Simulation summary

zircon (ZrSiO<sub>4</sub>), N–F complex (NO–FO), charge +1, spin 1/2, about Cs symmetry, nucleus: F with 1 Si at 1.66 Å and 2 Zr at 2.34 to 2.61 Å, part of the defect, 2.61 Å from the atom with the most spin by HSE06 -> atomic spin population (Voronoi partitioning) -0.001 electrons
monoclinic ZrO<sub>2</sub>, Ti–C complex (TiZr–CO), charge +1, spin 1/2, on the O site with 3 Zr at a mean 2.09 Å, about C1 symmetry, nucleus: Ti with 1 C at 1.97 Å and 6 O at 1.98 to 2.28 Å, part of the defect, 1.97 Å from the atom with the most spin by HSE06 (remark: this charge is never the stable one) -> atomic spin population (Voronoi partitioning) 0.081 electrons, s-projected spin magnetization within the atom's PAW sphere 0.001 electrons, local p-channel spin population (PAW-sphere projection) 0.003 electrons, d contribution to the site's PAW-sphere spin magnetisation 0.068 electrons
beta-Si<sub>3</sub>N<sub>4</sub>, P–Mg complex (PSi–MgSi), charge 0, spin 1/2, about C1 symmetry, nucleus: P with 4 N at 1.57 to 1.69 Å, part of the defect, 3.56 Å from the atom with the most spin by r2SCAN on HSE06 geometries -> atomic spin population (Voronoi partitioning) 0.001 electrons
HfZrO<sub>4</sub> (Pc), La–Al complex (LaHf–AlHf), polar orthorhombic phase, Hf and Zr in alternate (001) planes, charge -1, spin 1/2, about C1 symmetry, nucleus: La with 8 O at 2.21 to 2.95 Å, part of the defect, 2.6 Å from the atom with the most spin by HSE06 (remark: this charge is never the stable one) -> atomic spin population (Voronoi partitioning) 0.009 electrons, s-projected spin magnetization within the atom's PAW sphere 0.001 electrons, local p-channel spin population (PAW-sphere projection) 0.006 electrons, N<sub>f</sub>↑ − N<sub>f</sub>↓ in the atom's PAW sphere 0.001 electrons
monoclinic HfO2 (P21/c), interstitial Rh, charge +2, spin 1/2, about Ci symmetry, nucleus: Hf with 7 O at 2.02 to 2.29 Å, 4.72 Å from the atom with the most spin, mean of 2 alike by r2SCAN on HSE06 geometries -> atomic spin population (Voronoi partitioning) 0.006 electrons
InGaZnO<sub>4</sub> (P2/m), W–N complex (WIn–NO), Ga and Zn ordered in rows, charge +1, spin 1/2, on the In site with 6 O at a mean 2.19 Å and the O site with 1 Ga and 3 In at a mean 2.15 Å, about Cs symmetry, nucleus: W with 1 N at 1.80 Å and 5 O at 2.02 to 2.33 Å, part of the defect and with the most spin by PBEsol on HSE06 geometries (remark: sensitive to the k-mesh) -> atomic spin population (Voronoi partitioning) 0.618 electrons
cassiterite (SnO<sub>2</sub>), Ca-on-Sn substitution (CaSn), charge -1, spin 1/2, about Cs symmetry, nucleus: Sn with 6 O at 2.05 to 2.07 Å, 4.72 Å from the atom with the most spin, mean of 2 alike by HSE06 -> atomic spin population (Voronoi partitioning) 0.000 electrons, d contribution to the site's PAW-sphere spin magnetisation 0.001 electrons
zircon-type HfSiO<sub>4</sub>, vacancy–La complex (VO–LaHf), charge +2, spin 1/2, about C1 symmetry, nucleus: Si with 4 O at 1.60 to 1.65 Å, 1.65 Å from the atom with the most spin by PBEsol on HSE06 geometries (remark: the defect's images may have set the spin's place) -> atomic spin population (Voronoi partitioning) -0.006 electrons
Si, Se–As complex (SeSi–AsSi), charge 0, spin 1/2, about C3v symmetry, nucleus: Si with 4 Si at 2.36 Å, 3.68 Å from the atom with the most spin, mean of 6 alike by PBEsol on HSE06 geometries (remark: probably depends on the cell's size) -> atomic spin population (Voronoi partitioning) 0.012 electrons
A-La<sub>2</sub>O<sub>3</sub>, N–N complex (NO–NO), charge +1, spin 1/2, on the O site with 6 La at a mean 2.73 Å and the O site with 4 La at a mean 2.39 Å, about Cs symmetry, nucleus: La with 2 N at 2.34 to 2.70 Å and 5 O at 2.35 to 3.01 Å, 2.7 Å from the atom with the most spin, mean of 2 alike by HSE06 (remark: this charge is never the stable one) -> atomic spin population (Voronoi partitioning) 0.007 electrons, local p-channel spin population (PAW-sphere projection) 0.001 electrons, d contribution to the site's PAW-sphere spin magnetisation 0.002 electrons, N<sub>f</sub>↑ − N<sub>f</sub>↓ in the atom's PAW sphere 0.002 electrons
Ge, vacancy–N complex (VGe–NGe), at the measured lattice, charge 0, spin 1/2, about Cs symmetry, nucleus: Ge with 4 Ge at 2.45 to 2.46 Å, 4.13 Å from the atom with the most spin by HSE06 (remark: probably depends on the cell's size; sensitive to the k-mesh) -> atomic spin population (Voronoi partitioning) 0.036 electrons, s-projected spin magnetization within the atom's PAW sphere 0.002 electrons, local p-channel spin population (PAW-sphere projection) 0.020 electrons, d contribution to the site's PAW-sphere spin magnetisation 0.001 electrons
beta-Ga<sub>2</sub>O<sub>3</sub>, Sn–Ca complex (SnGa–CaGa), charge +1, spin 1/2, on the Ga site with 6 O at a mean 2.00 Å and the Ga site with 6 O at a mean 2.00 Å, about C1 symmetry, nucleus: Sn with 6 O at 2.02 to 2.10 Å, part of the defect, 5.03 Å from the atom with the most spin by DD-PBE0 on HSE06 geometries -> atomic spin population (Voronoi partitioning) 0.000 electrons